Formula	Case	Theory	Remark	Quadrupole coupling C_Q of ¹⁷O [MHz]
amorphous InGaZnO4	O atom (bonded to 1 Ga and 3 Zn; 3.17 Å from the defect) at an O vacancy (charge +2; the missing O was bonded to 3 In and 1 Zn; nearest metals Zn at 1.7 Å, In at 2.2 Å, In at 2.3 Å, Ga at 3.1 Å and Ga at 3.3 Å)	HSE06 on r2SCAN geometries	such values missed their lab check; a learned potential made the glass; includes a lasting rearrangement of the glass	-3.29